First-principles data

## Rb2PdH2 [I4/mmm]
sX-LDA results
volume: 21.9 Å³/atom